Relaxed structures from a DFT study of interstitial Zn near the interface of amorphous Al2O3 on amorphous InGaZn4O7

They can include metastable forms and reference structures, such as a clean host or a free molecule. Learned potentials proposed many of the starting structures, and made any amorphous part.

A periodic cell (Al104Ga22In22O310Zn89, charge +2), relaxed in HSE06:
547
Lattice="11 11 0 -11 11 0 0 0 25.5228" pbc="T T T"
O -8.806 11.336 0.037
Al 3.654 12.337 0.05
Zn 3.629 4.309 0.062
Zn 2.407 6.817 0.12
Al -7.354 12.34 0.06
O -5.433 14.849 0.143
Zn 3.616 15.414 0.083
Zn 0.556 1.33 0.211
O -2.408 7.767 0.159
Zn 0.606 12.332 0.225
O 5.574 14.966 0.18
O -2.385 18.773 0.169
Al -0.296 4.59 0.287
Zn -5.887 8.636 0.361
Zn 5.125 8.633 0.37
Al -0.246 15.597 0.376
Zn 2.263 18.022 0.43
Zn -0.434 18.948 0.417
Zn -0.436 7.899 0.46
Ga -4.336 11.508 0.497
Ga 6.664 11.501 0.493
O -3.971 9.743 0.561
O 7.035 9.734 0.569
In -3.426 5.827 0.673
O 3.215 8.764 0.706
In -3.363 16.831 0.672
O -7.764 8.879 0.792
O 3.035 5.593 1.402
O -4.985 7.217 1.408
O 6.047 7.195 1.403
Zn -2.361 13.304 1.41
Zn 8.63 13.294 1.413
O 3.012 16.628 1.454
O -7.023 12.892 1.698
O 3.993 12.866 1.698
O -0.558 1.56 1.828
O -0.551 12.566 1.829
O -3.21 3.967 2.067
O -0.097 4.484 2.06
O 0.82 7.624 2.105
In -3.244 8.46 2.103
In 7.773 8.454 2.112
O -4.11 12.369 2.097
O 6.881 12.359 2.098
O -3.199 14.991 2.058
O 0.9 18.637 2.088
O -0.101 15.503 2.155
In -5.241 14.207 2.282
In 5.749 14.207 2.274
Zn -6.515 6.544 2.4
Zn 4.48 6.532 2.362
Zn 1.37 5.747 2.495
O -2.389 6.574 2.532
Zn 2.357 8.874 2.531
O -2.317 17.591 2.544
Zn -8.6 8.94 2.643
Zn 1.388 16.727 2.608
Zn -0.297 10.899 2.778
Zn 10.736 10.919 2.835
O -1.447 20.37 2.949
O -1.467 9.361 2.954
O 1.69 10.679 3.007
Ga 3.07 11.966 3.04
Zn 0.343 2.838 3.134
O -9.306 10.709 3.065
Ga -7.935 11.989 3.061
Zn 0.342 13.8 3.177
O 4.884 4.882 3.298
O 4.894 15.887 3.311
Zn -0.486 18.714 3.543
In -2.081 4.839 3.643
Zn -0.499 7.717 3.566
O -7.191 7.929 3.644
O 3.793 7.929 3.58
O -4.037 9.593 3.631
O 6.962 9.584 3.622
In -2.045 15.837 3.653
O 2.183 2.477 3.787
O 4.404 11.02 3.846
O 2.192 13.448 3.793
O -6.591 11.046 3.857
Zn -4.677 11.656 3.862
Zn 6.309 11.651 3.854
O 1.945 5.499 4.403
Zn 5.281 8.956 4.418
O -5.401 13.551 4.36
O 5.548 13.552 4.359
Zn -5.691 8.952 4.46
O 1.979 16.478 4.47
In 3.417 3.906 4.614
Ga -2.357 10.017 4.598
Ga 8.636 10.004 4.59
In 3.454 14.866 4.622
O -0.786 3.439 4.658
O -0.788 14.402 4.702
Zn -5.243 5.733 4.848
O -0.725 11.177 4.767
O 10.273 11.156 4.807
Zn -5.239 16.721 4.83
O 0.926 8.418 4.884
O 0.93 19.384 4.875
O -1.06 6.343 5.009
Zn 2.607 7.341 5.045
O -1.019 17.314 5.024
Zn 1.052 10.368 5.085
Zn 2.622 18.335 5.108
Zn -9.989 10.32 5.25
O -3.424 5.029 5.297
O -3.412 16.039 5.287
O -3.323 11.425 5.37
O 7.665 11.417 5.354
O 6.332 7.378 5.548
O -4.657 7.384 5.574
In 0.38 4.87 5.705
Zn -6.744 11.473 5.748
Zn 4.237 11.47 5.734
In 0.394 15.845 5.748
O -2.085 8.651 5.806
O -2.081 19.623 5.772
Ga -2.881 6.877 5.916
Zn -1.594 12.559 5.933
Ga -2.895 17.874 5.912
Zn 9.39 12.513 5.957
O 4.629 4.647 6.07
O 4.629 15.655 6.087
O 5.082 9.748 6.18
O -5.906 9.756 6.217
O 2.374 11.23 6.201
In -4.558 14.23 6.189
In 6.43 14.237 6.186
O -8.591 11.233 6.25
In -0.258 7.982 6.598
In -0.267 18.933 6.598
O 1.778 3.602 6.654
O 1.788 14.595 6.692
O 3.225 7.737 6.827
Zn -4.362 10.816 6.928
Zn 6.611 10.815 6.907
O 3.23 18.766 6.886
Zn 1.479 1.681 7.013
O 5.352 12.469 7.016
Zn 1.496 12.673 7.043
O -5.635 12.466 7.057
O 8.166 13.459 7.143
Zn -5.69 8.141 7.244
Zn 5.283 8.137 7.205
O -2.843 13.456 7.157
O 0.533 6.176 7.4
Zn 2.72 9.593 7.438
O 0.554 17.171 7.446
Zn -8.253 9.611 7.527
O 0.717 20.478 7.491
O -0.325 1.466 7.609
O 0.728 9.427 7.609
O -0.326 12.494 7.597
O -2.301 6.909 7.742
O -2.282 17.922 7.734
Zn 4.661 5.137 7.954
Zn 4.655 16.125 7.976
Zn 2.293 6.81 8.216
O 6.224 15.049 8.198
O -4.775 15.059 8.191
Zn 2.313 17.822 8.274
Zn -1.329 2.866 8.54
Ga 1.935 3.853 8.504
O 5.585 6.776 8.517
O -4.254 9.663 8.477
O 6.749 9.69 8.461
Zn -1.357 13.872 8.545
Ga 1.937 14.859 8.541
O -5.447 6.771 8.56
Zn -0.012 10.859 8.64
Zn -6.809 12.213 8.583
Zn 4.207 12.196 8.569
Zn 0.009 21.827 8.661
Zn -4.088 13.372 8.823
Zn 6.968 13.364 8.791
Zn -3.716 16.645 8.83
Zn -3.737 5.644 8.852
Zn -0.811 5.736 8.904
O 3.807 10.314 8.888
O -8.494 13.136 8.894
O 2.546 13.152 8.91
O -7.197 10.343 9.018
Zn -0.77 16.729 8.971
O 3.086 5.132 9.091
In -2.679 8.524 9.143
In 8.287 8.527 9.129
O 3.09 16.143 9.133
O -2.251 4.47 9.337
O 0.358 4.018 9.398
O -2.242 15.493 9.359
O 0.374 15.019 9.456
O 9.486 10.115 9.724
O -1.541 10.161 9.719
O 2.361 7.72 9.86
O 5.659 12.414 9.925
O 2.37 18.784 9.898
O -5.42 12.452 9.999
Zn -5.325 10.274 10.091
Zn 5.679 10.271 10.093
O 8.537 13.034 10.082
O -2.502 13.064 10.064
O -0.6 7.116 10.249
O 1.143 11.016 10.238
O -9.858 10.953 10.278
O -0.544 18.109 10.309
O -3.508 7.119 10.418
Zn -5.516 7.331 10.41
Zn 5.486 7.315 10.368
O -3.492 18.111 10.422
In 2.809 9.639 10.641
In -8.172 9.655 10.805
Ga -2.47 11.416 10.849
Ga 8.544 11.369 10.84
Ga 1.041 7.283 11.02
In -8.932 12.699 10.955
In 2.102 12.731 10.978
Ga -2.619 3.668 11.088
Ga -2.646 14.687 11.106
Ga 1.097 18.272 11.081
Zn 3.417 5.141 11.178
O 4.722 8.878 11.211
Zn 3.463 16.124 11.212
Zn 0.334 4.42 11.329
O -6.257 8.898 11.313
Zn -0.228 10.041 11.365
O 7.15 10.394 11.39
O -3.901 10.502 11.402
Ga -5.715 13.531 11.441
Ga 5.372 13.48 11.377
O -4.473 14.911 11.363
O 6.572 14.899 11.356
Zn 0.361 15.42 11.41
Zn -0.259 20.935 11.419
O -7.427 14.207 11.517
O 3.684 14.208 11.542
Zn -2.057 6.953 11.719
Zn -2.033 17.968 11.729
O -1.461 4.92 11.836
O 3.461 11.351 11.757
O 4.879 6.178 11.903
O -1.456 15.918 11.872
O 1.639 5.775 12.023
O -6.078 6.171 11.957
O 1.145 8.837 11.983
O -7.764 11.373 12.104
O 1.706 16.778 12.071
O 1.176 19.806 12.095
O 0.663 2.674 12.164
O 9.779 11.421 12.187
O -1.221 11.464 12.185
O 0.696 13.678 12.205
O -1.689 8.665 12.614
Zn -4.554 16.401 12.711
O -1.603 19.664 12.671
Zn -4.561 5.299 12.772
O -2.652 13.595 12.84
O -2.582 2.618 12.903
Zn 4.648 7.889 12.942
Zn -6.255 7.856 13.014
Zn 7.693 9.547 13.03
Zn -3.301 9.625 12.992
O 5.599 12.636 13.115
Ga -0.869 1.945 13.158
Ga -0.891 13.021 13.16
O -5.641 12.806 13.298
Al 4.098 11.537 13.357
O -3.043 6.239 13.623
Zn -0.063 8.618 13.61
O -3.028 17.305 13.601
Al -7.055 11.613 13.664
Zn 0.004 19.529 13.716
Zn -1.4 5.237 13.772
O 2.923 7.556 13.848
Zn -1.415 16.29 13.821
Al 1.868 6.136 13.935
O 3.012 18.558 13.91
Zn 1.455 2.887 13.995
Zn 4.268 14.242 14.025
Al 2.025 17.074 14.005
O 0.076 6.692 14.092
O 6.255 8.308 14.089
Ga 7.067 13.401 14.113
Ga -3.958 13.521 14.118
Zn 1.549 13.657 14.121
O 2.703 4.468 14.212
O -4.677 8.343 14.178
O 4.204 9.991 14.229
Zn -6.668 14.409 14.218
O 2.688 15.421 14.238
O 3.152 12.633 14.254
O 6.159 15.06 14.332
O -4.768 15.224 14.288
O 0.233 17.624 14.259
O -0.518 3.695 14.402
O -0.639 14.7 14.418
O 0.173 1.248 14.477
O -6.792 10.047 14.506
O 0.09 12.321 14.51
O 7.169 10.581 14.627
O -3.795 10.694 14.552
O 1.152 9.668 14.71
O -8.036 12.589 14.778
Al 2.782 8.999 14.855
O 1.205 20.605 14.919
Al -3.4 7.329 14.982
Al -8.152 8.918 14.995
Al -3.541 18.313 14.986
Al 5.701 9.723 15.251
Al -5.14 9.79 15.297
Al 0.321 10.982 15.527
Al -10.742 10.948 15.565
O -3.126 12.921 15.673
O 1.576 6.031 15.831
O -1.827 7.728 15.839
O 7.72 12.843 15.778
Al -0.061 6.762 15.941
O -1.323 10.352 15.902
Al -2.858 11.201 15.922
O -2.08 18.78 15.886
Al 8.034 11.128 16.014
Al 5.884 15.782 16.026
O 4.355 16.679 15.999
O 1.898 17.028 16.015
Al -0.328 3.703 16.137
Al 2.641 4.668 16.115
O 9.664 10.396 16.07
O -5.982 14.118 16.07
O 4.521 14.212 16.114
Al -0.288 14.623 16.108
Al 2.965 15.403 16.126
Al -5.057 15.734 16.074
Al 0.244 17.607 16.061
O 1.439 3.287 16.194
O 4.241 5.552 16.181
O -4.162 6.397 16.247
O -4.361 17.384 16.212
O 1.462 14.214 16.251
Al -8.745 12.733 16.437
O 3.179 8.744 16.488
O 5.284 11.121 16.541
O -0.984 5.352 16.554
O -7.856 8.416 16.644
O -5.427 11.177 16.595
O -0.791 16.308 16.608
O 6.335 8.858 16.695
O -4.322 8.982 16.721
O -3.417 15.204 16.915
O -3.667 4.156 16.962
Al -1.229 8.958 16.979
O -9.995 11.633 17.005
Al -1.365 19.872 17.026
O 0.353 8.156 17.07
O 0.846 11.476 17.054
Al 4.782 12.748 17.062
O 0.236 19.074 17.067
Al -5.883 12.798 17.18
O -1.23 2.783 17.27
Al -2.971 13.513 17.393
O -1.13 13.737 17.371
Al 3.492 17.474 17.384
Al -2.519 5.37 17.523
Al 1.592 12.921 17.498
Al 7.846 13.537 17.506
Al -2.29 16.362 17.575
Al 2.013 8.59 17.741
O -3.057 11.275 17.742
O -7.553 12.545 17.665
Al 3.739 6.074 17.809
Al 6.448 7.381 17.789
Al -4.555 7.491 17.787
O 7.65 10.942 17.753
Al 1.804 19.548 17.799
O 2.898 4.525 17.934
O 3.253 12.485 17.932
O 3.064 15.707 17.913
Al 5.99 10.161 17.964
Al -4.726 10.32 18.04
O 6.071 13.332 18.163
O -4.625 13.456 18.235
O -5.987 6.603 18.4
O -3.076 17.633 18.491
O 5.274 6.231 18.587
O -3.231 6.611 18.585
O 2.613 7.155 18.587
O 2.404 18.163 18.649
O -1.539 9.421 18.663
O -1.477 20.478 18.703
O -9.341 9.98 18.773
O 2.211 9.965 18.829
Al -9.985 11.694 18.888
O 1.106 13.876 18.902
O 1.015 2.525 18.982
O 5.886 8.693 19.04
O -5.018 8.849 19.021
Al -0.954 3.008 19.117
O -1.874 4.566 19.059
O 8.55 12.944 19.108
O -1.622 15.692 19.148
Al 8.785 11.166 19.215
Al 3.32 11.269 19.222
Al -0.74 14.116 19.194
O 5.074 11.063 19.322
Al -1.979 11.189 19.275
O -5.578 11.256 19.337
Al 2.293 3.79 19.397
O -2.393 13.165 19.376
Al 2.495 15.051 19.403
Zn -7.293 12.043 19.536
Al 5.721 14.085 19.7
Al -4.028 13.919 19.82
O -0.442 0.56 19.989
O -4.573 4.689 20.019
O 1.218 5.162 19.989
Al -5.809 5.949 20.033
Al -0.955 8.448 20.015
Al -2.826 5.618 20.141
O 0.773 8.351 20.133
O 3.927 14.125 20.089
O 1.163 16.126 20.105
Al -0.928 19.632 20.143
O -0.325 11.297 20.166
O -7.371 13.878 20.199
O -4.18 15.65 20.202
Al -2.659 16.739 20.161
Al 5.39 5.726 20.28
Al 2.139 6.86 20.303
Al 1.983 17.731 20.318
O 0.73 19.133 20.254
O -1.596 6.934 20.445
Al 1.183 10.108 20.365
Al -5.924 8.689 20.519
O -1.847 18.257 20.549
Al 5.078 8.549 20.599
Al -9.223 9.56 20.553
O -3.161 10.82 20.554
O 7.719 10.753 20.581
O -8.757 11.336 20.617
O 3.581 16.652 20.642
O 3.719 5.537 20.722
O 2.43 11.4 20.759
O -0.534 3.139 20.939
O -7.737 8.548 20.935
Al 6.068 11.324 20.872
O 3.347 8.262 20.972
Al -4.792 11.353 20.953
O -0.375 13.948 20.994
O -5.163 7.197 21.132
O -4.915 13.137 21.112
O 5.866 13.055 21.12
O 5.951 7.1 21.259
Al 0.546 4.453 21.439
Al 0.686 15.229 21.511
Al -0.302 1.518 21.595
O -1.454 9.163 21.58
O 5.306 9.931 21.663
O -5.644 9.966 21.652
Al -0.162 12.323 21.715
Al -6.557 13.654 21.744
O -1.257 20.464 21.666
Al 4.214 13.674 21.853
O -2.692 5.592 22.004
O -2.386 16.511 22.044
O 2.078 3.826 22.125
O 1.836 6.563 22.099
Al -1.961 7.32 22.146
O 2.321 14.708 22.096
O 1.891 17.634 22.148
Al -2.542 10.443 22.21
Al 8.426 10.526 22.249
O -9.786 9.826 22.327
O 0.857 10.199 22.303
Al -1.937 18.231 22.292
Al 3.295 5.299 22.521
Al -8.632 11.338 22.457
O -6.983 12.117 22.534
O -1.708 12.089 22.518
O 9.218 12.184 22.48
Al 3.358 16.378 22.525
Al 2.376 11.327 22.559
Al 3.009 8.036 22.724
O 3.98 12.142 22.74
O 1.049 1.533 22.834
Al -8.046 8.134 22.77
O -6.208 15.063 22.787
O 4.762 15.128 22.797
O -0.281 4.915 22.946
O -3.353 7.997 22.948
O -4.129 11.34 22.923
Al -4.997 7.264 23.043
O 7.692 7.956 23.032
O 6.839 11.338 22.985
O 1.129 12.638 22.979
O -0.075 15.731 23.032
O -6.763 6.921 23.101
Al 6.013 7.226 23.13
O 4.236 6.823 23.204
O -0.571 7.528 23.248
Al -2.088 4.648 23.333
O -0.491 18.503 23.252
Al -0.318 20.328 23.32
Al -0.362 9.321 23.382
O 3.238 9.844 23.442
Al -5.899 10.549 23.378
Al 5.082 10.557 23.376
O -3.359 14.362 23.386
O 7.551 14.415 23.388
Al -1.921 15.519 23.381
O -7.667 9.895 23.523
Al -3.034 12.631 23.544
Al 7.886 12.698 23.531
Al 0.778 6.38 23.612
Al 0.901 17.357 23.685
Al 1.678 3.24 23.768
Al 1.721 14.283 23.835
O -2.012 9.947 23.875
O 9.002 9.972 23.897
Al -4.888 15.201 23.999
Al 6.061 15.267 23.999
O 2.353 5.113 24.144
O 1.906 7.886 24.128
O -5.201 8.891 24.088
O 5.784 8.868 24.086
O 2.362 16.113 24.104
O -4.44 5.932 24.181
O -4.39 16.863 24.2
O 1.991 18.872 24.256
Al -3.271 8.886 24.548
Al 7.753 8.917 24.57
O -7.931 13.682 24.688
O 3.113 13.748 24.774
O 0.405 3.15 25.041
Al -8.835 9.607 25.013
Al 2.137 9.559 24.988
O -5.914 11.466 25.028
O 0.344 20.579 25.025
O -1.924 4.759 25.113
O 0.324 9.55 25.07
O 5.063 11.388 25.075
O -1.856 15.715 25.148
O 0.496 14.176 25.175
O -2.947 12.456 25.261
O 8.015 12.495 25.251
O 0.377 6.159 25.387
O 0.382 17.168 25.429
O 2.218 11.305 25.519
